First-principles data

According to GGA-PBE, tungsten molybdenum oxide (W₂MoO₉) [P3̄m1, no. 164] ((0001) biaxial strain, ε = +3%) (remark: doubtful: the gap is so narrow that the bands may be inverted) has a harmonic average of the effective mass of holes over crystal directions of 1.763 m_0.
According to GGA-PBE, sodium copper telluride (NaCuTe) [P4/nmm, no. 129] has a harmonic average of the effective mass of holes over crystal directions of 0.242 m_0.
At the GGA-PBE level, ScInGa2O6 [R3] (-1.2% uniaxial strain along [1-100]) (remark: doubtful) shows a harmonic average of the effective mass of holes over crystal directions of 1.876 m_0.
At the GGA-PBE level, Hf₂Si₃C₅ [R3m, no. 160] ((0001) biaxial strain, ε = +3%) shows a harmonic average of the effective mass of holes over crystal directions of 0.660 m_0, an E_strained − E_unstrained of 22.81 meV atom⁻¹ and a mean in-plane stress (negative in compression) of 9.142 GPa.
According to WC, cadmium zinc sulfide (CdZnS₂) [P3m1, no. 156] (uniaxially strained by +1.5% along [11̄00], zero transverse strain) has a harmonic average of the effective mass of holes over crystal directions of 0.364 m_0.
According to GGA-PBEsol, indium gallium aluminum phosphide (InGaAlP₃) [P3m1, no. 156] (lattice fixed to that of InGaAlAs₃) has a harmonic average of the effective mass of holes over crystal directions of 0.159 m_0, a Hill-averaged shear modulus GH of 38.27 GPa, an aggregate Young's modulus Y (VRH) of 89.47 GPa, a C11 of 100.1 GPa and a C12 of 19.94 GPa.
At the GGA-PBEsol level, yttrium scandium indium nitride (YScInN₃) [P3m1, no. 156] (remark: doubtful) shows a harmonic average of the effective mass of holes over crystal directions of 0.424 m_0.
At the r²SCAN level, HfSi₃O₈ [P2/m, no. 10] shows a harmonic average of the effective mass of holes over crystal directions of 1.603 m_0.
At the GGA-PBEsol level, zinc cadmium tin oxide (Zn₃CdSn₂O₈) [Pm, no. 6] (uniaxial strain ε = -3.6% along [001]) (remark: doubtful) shows a harmonic average of the effective mass of holes over crystal directions of 1.431 m_0.
At the GGA-PBE level, SrLi₄Se₂Br₂ [P4/mmm, no. 123] (uniaxially strained by +1.5% along [110], zero transverse strain) shows a harmonic average of the effective mass of holes over crystal directions of 0.870 m_0, an E_strained − E_unstrained of 0.726 meV atom⁻¹ and a σ_uniaxial (tensile > 0) of 0.664 GPa.
According to TASK, scandium aluminum nitride (ScAlN₂) [P3m1, no. 156] (5 GPa) has a harmonic average of the effective mass of holes over crystal directions of 1.984 m_0.
According to rev-vdW-DF2, GaBN₂ [P6̄2m, no. 189] has a harmonic average of the effective mass of holes over crystal directions of 1.172 m_0.